Relaxed structures from a DFT study of interstitial C at the threading edge (a-type) dislocation in AlN (P63mc)

They can include metastable forms and reference structures, such as a clean host or a free molecule. Learned potentials proposed many of the starting structures, and made any amorphous part.

The defect in the dipole's cell (Al340CN340, charge +2), relaxed in r2SCAN:
681
Lattice="26.4386 0 -0.0002 1.6211 26.9622 -0.0001 0 0 9.9566" pbc="T T T"
Al 25.137 16.328 -0.001
Al 26.385 19.289 0.005
Al 22.122 24.465 0.002
Al 23.634 18.759 0.134
Al 24.373 21.949 0.108
Al 19.905 22.05 0.106
Al 20.869 18.939 0.161
N 6.218 8.743 1.85
N 11.764 8.761 1.849
N 8.991 9.062 1.813
N 22.22 16.208 1.842
N 18.898 0.2 1.9
N 22.169 0.15 1.902
N 25.471 0.25 1.898
N 2.36 0.422 1.896
N 15.575 0.385 1.895
N 5.681 0.596 1.896
N 12.26 0.575 1.896
N 8.972 0.669 1.897
N 20.557 2.824 1.893
N 23.791 2.828 1.893
N 0.625 2.929 1.894
N 17.31 2.91 1.894
N 3.942 3.099 1.894
N 14.006 3.089 1.894
N 7.303 3.306 1.897
N 10.653 3.304 1.897
N 19.001 5.524 1.889
N 22.18 5.481 1.888
N 25.367 5.518 1.889
N 2.154 5.64 1.893
N 15.794 5.647 1.893
N 5.45 5.857 1.9
N 12.51 5.868 1.9
N 8.985 6.25 1.927
N 20.66 8.192 1.881
N 23.723 8.182 1.881
N 17.619 8.295 1.88
N 26.778 8.269 1.88
N 3.34 8.454 1.875
N 14.634 8.48 1.875
N 22.199 10.883 1.876
N 25.185 10.931 1.875
N 19.22 10.966 1.875
N 1.694 11.111 1.875
N 16.285 11.159 1.875
N 4.597 11.364 1.867
N 13.383 11.391 1.866
N 7.492 11.618 1.851
N 10.487 11.626 1.85
N 20.731 13.618 1.872
N 23.684 13.583 1.871
N 17.827 13.843 1.878
N 26.602 13.767 1.876
N 3.068 14.017 1.875
N 14.913 14.058 1.873
N 5.995 14.233 1.866
N 11.985 14.25 1.865
N 8.989 14.312 1.862
N 25.093 16.401 1.874
N 19.363 16.519 1.883
N 1.54 16.674 1.883
N 16.444 16.734 1.88
N 4.482 16.876 1.876
N 13.495 16.904 1.873
N 7.478 16.983 1.871
N 10.497 16.992 1.871
N 23.575 19.008 1.923
N 26.367 19.312 1.885
N 18.066 19.391 1.88
N 2.885 19.511 1.884
N 5.915 19.632 1.88
N 15.082 19.554 1.88
N 8.98 19.681 1.878
N 12.046 19.654 1.878
N 20.054 21.961 1.916
N 27.395 22.044 1.901
N 16.89 22.132 1.895
N 4.186 22.214 1.893
N 7.377 22.314 1.888
N 10.549 22.335 1.887
N 13.714 22.274 1.888
N 22.135 24.419 1.917
N 25.502 24.516 1.902
N 2.41 24.718 1.9
N 18.75 24.658 1.899
N 15.449 24.835 1.896
N 5.705 24.882 1.894
N 8.959 24.972 1.893
N 12.195 24.957 1.893
N 20.995 19.169 1.973
N 24.053 21.783 1.963
Al 18.918 2.021 2.473
Al 22.172 1.974 2.474
Al 25.448 2.058 2.474
Al 2.319 2.218 2.474
Al 15.62 2.188 2.472
Al 5.654 2.4 2.473
Al 12.295 2.385 2.472
Al 8.977 2.486 2.472
Al 20.58 4.628 2.474
Al 23.78 4.632 2.474
Al 0.568 4.726 2.475
Al 17.37 4.714 2.474
Al 3.842 4.888 2.477
Al 14.109 4.883 2.475
Al 7.201 5.097 2.496
Al 10.755 5.1 2.494
Al 19.104 7.321 2.477
Al 22.188 7.276 2.477
Al 25.28 7.313 2.478
Al 1.912 7.43 2.479
Al 16.052 7.442 2.478
Al 4.912 7.621 2.48
Al 13.066 7.634 2.478
Al 7.739 7.928 2.484
Al 10.249 7.939 2.485
Al 20.685 9.978 2.478
Al 23.707 9.966 2.478
Al 17.692 10.087 2.477
Al 26.715 10.057 2.478
Al 3.233 10.248 2.474
Al 14.75 10.279 2.473
Al 6.132 10.517 2.468
Al 11.854 10.534 2.467
Al 8.992 10.759 2.465
Al 22.199 12.649 2.481
Al 19.216 12.742 2.479
Al 25.194 12.7 2.48
Al 1.694 12.897 2.477
Al 16.297 12.954 2.474
Al 4.601 13.148 2.472
Al 13.387 13.176 2.47
Al 7.512 13.366 2.471
Al 10.472 13.374 2.471
Al 23.704 15.323 2.488
Al 20.711 15.367 2.486
Al 26.626 15.538 2.484
Al 17.821 15.632 2.479
Al 3.082 15.802 2.478
Al 14.91 15.847 2.474
Al 6.012 16.003 2.475
Al 11.971 16.021 2.473
Al 8.99 16.079 2.472
Al 22.213 17.887 2.504
Al 25.096 18.146 2.515
Al 19.414 18.309 2.504
Al 1.489 18.461 2.487
Al 16.509 18.526 2.477
Al 4.443 18.657 2.478
Al 13.529 18.687 2.474
Al 7.463 18.761 2.474
Al 10.504 18.77 2.472
Al 25.903 21.04 2.505
Al 18.434 21.165 2.465
Al 2.648 21.282 2.479
Al 15.251 21.337 2.47
Al 5.818 21.413 2.474
Al 12.109 21.439 2.471
Al 8.969 21.465 2.472
Al 23.849 23.644 2.487
Al 20.364 23.7 2.466
Al 27.246 23.834 2.48
Al 17.043 23.927 2.465
Al 4.106 24.001 2.476
Al 7.354 24.104 2.473
Al 10.57 24.127 2.471
Al 13.786 24.066 2.471
Al 22.142 26.277 2.474
Al 25.465 26.346 2.476
Al 2.361 26.515 2.476
Al 18.812 26.457 2.47
Al 15.496 26.638 2.47
Al 5.678 26.679 2.473
Al 8.96 26.774 2.471
Al 12.215 26.76 2.471
Al 22.608 20.526 2.57
N 7.707 7.839 4.336
N 10.28 7.844 4.337
N 6.135 10.49 4.348
N 11.851 10.505 4.348
N 8.993 10.73 4.322
N 7.52 13.348 4.346
N 10.465 13.355 4.346
N 22.228 17.845 4.334
N 18.919 2.034 4.385
N 22.173 1.986 4.385
N 25.448 2.079 4.383
N 2.318 2.244 4.383
N 15.621 2.209 4.384
N 5.657 2.425 4.387
N 12.294 2.406 4.387
N 8.977 2.506 4.387
N 20.582 4.637 4.378
N 23.779 4.643 4.378
N 0.563 4.743 4.378
N 17.376 4.725 4.379
N 3.836 4.909 4.382
N 14.117 4.9 4.382
N 7.217 5.13 4.389
N 10.744 5.128 4.389
N 19.111 7.319 4.369
N 22.189 7.278 4.37
N 25.275 7.314 4.369
N 1.897 7.425 4.366
N 16.069 7.431 4.366
N 4.88 7.597 4.358
N 13.1 7.606 4.358
N 20.684 9.972 4.366
N 23.708 9.963 4.366
N 26.719 10.048 4.365
N 17.688 10.073 4.365
N 3.237 10.231 4.362
N 14.747 10.258 4.362
N 22.198 12.644 4.365
N 19.205 12.727 4.364
N 25.203 12.691 4.364
N 1.706 12.883 4.364
N 16.284 12.933 4.364
N 4.613 13.13 4.359
N 13.375 13.156 4.358
N 20.702 15.349 4.366
N 23.709 15.312 4.365
N 26.631 15.527 4.367
N 17.809 15.605 4.367
N 3.085 15.789 4.366
N 14.904 15.83 4.364
N 6.017 15.991 4.359
N 11.965 16.008 4.358
N 8.99 16.068 4.356
N 25.073 18.127 4.367
N 19.392 18.247 4.369
N 1.462 18.452 4.376
N 16.519 18.512 4.373
N 4.43 18.651 4.371
N 13.534 18.679 4.368
N 7.459 18.758 4.367
N 10.505 18.767 4.366
N 18.43 21.146 4.391
N 25.848 21.061 4.413
N 2.617 21.289 4.393
N 15.266 21.337 4.382
N 5.805 21.42 4.381
N 12.117 21.443 4.377
N 8.968 21.472 4.376
N 23.863 23.64 4.398
N 20.382 23.75 4.387
N 27.228 23.849 4.395
N 17.057 23.939 4.388
N 4.095 24.019 4.387
N 7.351 24.12 4.382
N 10.573 24.14 4.38
N 13.794 24.079 4.383
N 22.147 26.282 4.396
N 25.464 26.362 4.391
N 2.356 26.539 4.387
N 18.815 26.483 4.386
N 5.677 26.703 4.385
N 15.499 26.658 4.386
N 8.961 26.794 4.384
N 12.217 26.778 4.384
N 22.646 20.587 4.545
Al 10.651 3.332 4.95
Al 5.44 5.867 4.936
Al 12.521 5.876 4.934
Al 8.986 6.307 4.855
Al 11.759 8.722 4.95
Al 8.992 9.002 4.935
Al 24.148 21.855 4.948
Al 18.893 0.239 4.963
Al 22.173 0.19 4.964
Al 25.483 0.292 4.964
Al 15.564 0.423 4.963
Al 2.368 0.459 4.963
Al 5.686 0.624 4.96
Al 12.253 0.603 4.959
Al 8.971 0.692 4.958
Al 20.557 2.85 4.961
Al 17.306 2.938 4.959
Al 23.795 2.856 4.961
Al 0.63 2.961 4.959
Al 3.945 3.13 4.957
Al 14.002 3.118 4.956
Al 7.305 3.336 4.95
Al 19.004 5.535 4.958
Al 22.181 5.493 4.96
Al 25.366 5.532 4.958
Al 2.147 5.654 4.953
Al 15.802 5.658 4.952
Al 20.659 8.186 4.964
Al 23.724 8.177 4.964
Al 17.619 8.283 4.962
Al 26.778 8.261 4.963
Al 3.338 8.439 4.961
Al 14.638 8.461 4.96
Al 6.224 8.707 4.95
Al 19.209 10.942 4.968
Al 22.198 10.864 4.969
Al 25.195 10.911 4.969
Al 1.709 11.088 4.964
Al 16.27 11.132 4.962
Al 4.614 11.338 4.959
Al 13.367 11.363 4.958
Al 7.506 11.586 4.955
Al 10.475 11.594 4.954
Al 23.694 13.549 4.976
Al 20.716 13.58 4.975
Al 26.625 13.735 4.969
Al 17.8 13.802 4.967
Al 3.092 13.988 4.964
Al 14.89 14.029 4.962
Al 6.014 14.209 4.961
Al 11.968 14.226 4.96
Al 8.991 14.293 4.957
Al 22.216 16.15 5.007
Al 25.113 16.35 4.985
Al 19.325 16.439 4.981
Al 1.562 16.646 4.973
Al 16.421 16.705 4.968
Al 4.498 16.856 4.968
Al 13.479 16.884 4.965
Al 7.484 16.97 4.963
Al 10.492 16.978 4.962
Al 20.942 18.923 4.976
Al 23.561 18.899 4.97
Al 26.362 19.289 4.999
Al 18.051 19.364 4.994
Al 2.882 19.497 4.978
Al 15.075 19.54 4.971
Al 5.915 19.626 4.969
Al 12.043 19.648 4.966
Al 8.98 19.678 4.965
Al 19.892 22.102 5.04
Al 27.41 22.07 4.985
Al 4.19 22.23 4.972
Al 16.867 22.153 4.974
Al 7.379 22.326 4.966
Al 10.549 22.345 4.964
Al 13.71 22.284 4.967
Al 22.138 24.471 4.975
Al 25.523 24.574 4.974
Al 18.727 24.714 4.971
Al 2.421 24.755 4.969
Al 5.711 24.909 4.966
Al 15.44 24.863 4.964
Al 8.961 24.993 4.963
Al 12.191 24.977 4.962
Al 22.39 20.6 6.648
N 6.218 8.743 6.828
N 11.765 8.76 6.828
N 8.991 9.062 6.791
N 4.597 11.364 6.845
N 13.383 11.391 6.844
N 7.492 11.618 6.829
N 10.487 11.626 6.828
N 5.994 14.233 6.844
N 8.989 14.312 6.84
N 11.984 14.25 6.843
N 7.478 16.983 6.85
N 10.497 16.992 6.849
N 23.558 19.042 6.82
N 20.972 19.169 6.789
N 20.197 21.908 6.821
N 18.9 0.197 6.879
N 22.169 0.153 6.88
N 25.471 0.25 6.877
N 2.359 0.421 6.874
N 15.581 0.376 6.875
N 5.681 0.595 6.874
N 12.262 0.573 6.874
N 8.972 0.669 6.875
N 20.557 2.824 6.872
N 23.791 2.829 6.872
N 0.625 2.93 6.872
N 17.31 2.909 6.873
N 3.942 3.099 6.872
N 14.008 3.086 6.873
N 7.304 3.306 6.875
N 10.654 3.303 6.875
N 19.001 5.524 6.868
N 22.18 5.481 6.867
N 25.367 5.518 6.868
N 2.154 5.641 6.871
N 15.795 5.647 6.872
N 5.45 5.857 6.878
N 12.51 5.867 6.879
N 8.985 6.249 6.905
N 20.66 8.193 6.86
N 23.723 8.183 6.86
N 17.619 8.296 6.859
N 26.777 8.27 6.859
N 3.34 8.455 6.853
N 14.634 8.48 6.853
N 22.199 10.886 6.855
N 25.184 10.934 6.854
N 19.221 10.969 6.855
N 1.693 11.112 6.853
N 16.285 11.159 6.854
N 20.733 13.626 6.853
N 23.681 13.593 6.852
N 17.827 13.844 6.856
N 26.601 13.77 6.854
N 3.068 14.017 6.853
N 14.913 14.058 6.851
N 22.216 16.251 6.869
N 25.092 16.409 6.859
N 19.358 16.52 6.864
N 1.541 16.677 6.86
N 16.443 16.734 6.857
N 4.482 16.876 6.854
N 13.495 16.905 6.852
N 26.358 19.321 6.877
N 18.068 19.39 6.869
N 2.878 19.509 6.863
N 5.913 19.631 6.858
N 15.086 19.553 6.858
N 8.98 19.681 6.856
N 12.047 19.654 6.856
N 24.004 21.802 6.856
N 27.376 22.042 6.886
N 16.923 22.128 6.871
N 4.181 22.213 6.872
N 7.376 22.313 6.866
N 10.551 22.334 6.865
N 13.724 22.272 6.867
N 22.144 24.423 6.898
N 25.499 24.517 6.891
N 18.769 24.629 6.879
N 2.408 24.716 6.878
N 15.456 24.83 6.873
N 5.704 24.881 6.873
N 8.959 24.972 6.871
N 12.197 24.955 6.871
Al 6.132 10.517 7.446
Al 11.854 10.534 7.446
Al 8.992 10.759 7.443
Al 4.601 13.148 7.45
Al 13.387 13.176 7.448
Al 7.512 13.366 7.45
Al 10.472 13.374 7.449
Al 25.041 18.179 7.446
Al 19.441 18.319 7.446
Al 25.829 21.058 7.434
Al 18.475 21.153 7.437
Al 2.635 21.28 7.45
Al 15.264 21.335 7.448
Al 12.113 21.439 7.449
Al 8.97 21.465 7.449
Al 23.852 23.61 7.439
Al 20.403 23.681 7.443
Al 17.049 23.922 7.449
Al 10.571 24.126 7.45
Al 13.789 24.065 7.45
Al 25.463 26.345 7.447
Al 18.82 26.443 7.449
Al 15.498 26.634 7.449
Al 8.96 26.773 7.45
Al 12.216 26.759 7.449
Al 18.918 2.018 7.451
Al 22.172 1.974 7.452
Al 25.448 2.059 7.451
Al 2.319 2.218 7.452
Al 15.622 2.183 7.451
Al 5.654 2.4 7.451
Al 12.296 2.383 7.45
Al 8.977 2.485 7.451
Al 20.579 4.628 7.452
Al 23.78 4.632 7.453
Al 0.568 4.726 7.453
Al 17.37 4.713 7.452
Al 3.842 4.888 7.455
Al 14.11 4.882 7.454
Al 7.201 5.097 7.474
Al 10.756 5.099 7.472
Al 19.104 7.321 7.456
Al 22.188 7.277 7.455
Al 25.28 7.313 7.456
Al 1.912 7.431 7.457
Al 16.052 7.442 7.456
Al 4.912 7.621 7.458
Al 13.067 7.633 7.457
Al 7.739 7.928 7.462
Al 10.249 7.938 7.464
Al 20.686 9.979 7.457
Al 23.706 9.968 7.457
Al 17.692 10.089 7.456
Al 26.714 10.059 7.456
Al 3.232 10.248 7.452
Al 14.75 10.279 7.451
Al 19.218 12.746 7.457
Al 22.199 12.655 7.459
Al 25.192 12.706 7.458
Al 1.693 12.899 7.453
Al 16.297 12.954 7.452
Al 23.702 15.341 7.464
Al 20.71 15.381 7.464
Al 26.623 15.546 7.456
Al 17.82 15.633 7.456
Al 3.08 15.804 7.455
Al 14.909 15.847 7.452
Al 6.012 16.004 7.453
Al 11.971 16.021 7.451
Al 8.99 16.079 7.451
Al 22.223 17.987 7.464
Al 1.476 18.463 7.463
Al 16.511 18.523 7.458
Al 4.439 18.657 7.455
Al 13.531 18.688 7.452
Al 7.462 18.761 7.451
Al 10.505 18.771 7.45
Al 5.815 21.412 7.45
Al 27.24 23.833 7.453
Al 4.104 24 7.452
Al 7.354 24.103 7.45
Al 22.147 26.275 7.452
Al 2.36 26.514 7.452
Al 5.678 26.678 7.451
N 19.111 7.32 9.347
N 22.189 7.279 9.348
N 25.274 7.315 9.347
N 1.896 7.426 9.344
N 16.069 7.431 9.344
N 4.88 7.597 9.336
N 13.1 7.606 9.336
N 7.707 7.839 9.314
N 10.281 7.843 9.315
N 20.684 9.975 9.344
N 23.707 9.966 9.344
N 26.717 10.05 9.343
N 17.689 10.076 9.343
N 3.237 10.23 9.34
N 14.747 10.258 9.34
N 6.136 10.489 9.327
N 11.851 10.505 9.326
N 8.993 10.729 9.3
N 19.208 12.735 9.342
N 22.197 12.653 9.343
N 25.2 12.698 9.342
N 1.709 12.879 9.341
N 16.284 12.933 9.342
N 4.614 13.128 9.337
N 13.375 13.155 9.336
N 7.521 13.347 9.324
N 10.466 13.355 9.324
N 23.706 15.335 9.339
N 20.7 15.373 9.34
N 26.646 15.518 9.341
N 17.805 15.606 9.345
N 3.091 15.787 9.344
N 14.901 15.829 9.343
N 6.019 15.99 9.337
N 11.964 16.007 9.336
N 8.991 16.068 9.334
N 22.208 17.983 9.346
N 25.091 18.119 9.33
N 19.401 18.262 9.343
N 4.436 18.649 9.349
N 13.532 18.678 9.346
N 7.461 18.758 9.345
N 10.505 18.766 9.344
N 18.919 2.031 9.363
N 22.172 1.985 9.363
N 25.448 2.082 9.361
N 2.318 2.245 9.361
N 15.622 2.207 9.361
N 5.657 2.426 9.365
N 12.294 2.406 9.365
N 8.977 2.506 9.366
N 20.582 4.638 9.356
N 23.778 4.644 9.356
N 0.563 4.744 9.356
N 17.376 4.724 9.357
N 3.836 4.91 9.36
N 14.117 4.9 9.36
N 7.217 5.13 9.367
N 10.744 5.128 9.367
N 1.475 18.448 9.353
N 16.511 18.509 9.35
N 25.88 21.066 9.384
N 18.413 21.158 9.357
N 2.633 21.286 9.366
N 15.261 21.337 9.357
N 5.809 21.42 9.358
N 12.116 21.443 9.354
N 8.968 21.472 9.354
N 23.878 23.62 9.387
N 20.377 23.719 9.368
N 17.052 23.94 9.367
N 27.237 23.852 9.374
N 4.098 24.02 9.365
N 7.352 24.12 9.36
N 10.573 24.141 9.359
N 13.793 24.08 9.361
N 22.148 26.274 9.375
N 25.465 26.373 9.365
N 2.358 26.542 9.365
N 18.818 26.474 9.362
N 5.678 26.704 9.364
N 15.498 26.658 9.363
N 8.962 26.794 9.362
N 12.217 26.779 9.362
N 21.475 20.874 9.512
C 22.653 20.909 9.484
Al 8.986 6.307 9.833
Al 18.891 0.236 9.941
Al 22.17 0.191 9.943
Al 25.488 0.3 9.942
Al 15.565 0.419 9.939
Al 2.37 0.461 9.941
Al 5.686 0.625 9.938
Al 12.253 0.603 9.937
Al 8.971 0.693 9.936
Al 20.556 2.85 9.939
Al 17.306 2.937 9.937
Al 23.794 2.857 9.939
Al 0.631 2.963 9.938
Al 3.946 3.131 9.935
Al 14.003 3.117 9.934
Al 7.305 3.336 9.929
Al 10.651 3.332 9.928
Al 19.004 5.536 9.936
Al 22.18 5.494 9.938
Al 25.365 5.533 9.936
Al 2.148 5.655 9.931
Al 15.802 5.658 9.931
Al 5.44 5.867 9.914
Al 12.521 5.875 9.912
Al 20.66 8.188 9.942
Al 23.724 8.179 9.942
Al 17.619 8.285 9.94
Al 26.778 8.262 9.941
Al 3.338 8.438 9.939
Al 14.638 8.461 9.938
Al 6.224 8.707 9.928
Al 11.759 8.722 9.928
Al 8.992 9.002 9.913
Al 19.21 10.947 9.945
Al 22.198 10.869 9.947
Al 25.194 10.914 9.946
Al 1.71 11.086 9.942
Al 16.27 11.132 9.941
Al 4.615 11.337 9.937
Al 13.367 11.363 9.936
Al 7.507 11.586 9.933
Al 10.476 11.594 9.933
Al 26.63 13.729 9.948
Al 17.799 13.803 9.945
Al 3.095 13.987 9.942
Al 14.89 14.029 9.94
Al 6.015 14.208 9.939
Al 11.968 14.225 9.938
Al 8.991 14.292 9.936
Al 22.21 16.188 9.945
Al 16.416 16.705 9.948
Al 4.502 16.855 9.946
Al 13.478 16.884 9.943
Al 7.486 16.969 9.941
Al 10.492 16.978 9.94
Al 15.071 19.542 9.948
Al 5.919 19.626 9.947
Al 12.042 19.649 9.944
Al 8.981 19.678 9.943
Al 4.199 22.231 9.948
Al 16.866 22.151 9.948
Al 7.382 22.326 9.944
Al 10.549 22.345 9.942
Al 13.709 22.284 9.944
Al 25.553 24.604 9.949
Al 18.729 24.7 9.948
Al 2.429 24.76 9.949
Al 5.713 24.91 9.944
Al 15.439 24.864 9.944
Al 8.962 24.993 9.941
Al 12.191 24.977 9.941
Al 20.719 13.593 9.952
Al 23.691 13.561 9.953
Al 19.314 16.448 9.954
Al 1.571 16.643 9.95
Al 18.037 19.375 9.954
Al 2.893 19.495 9.954
Al 27.447 22.072 9.952
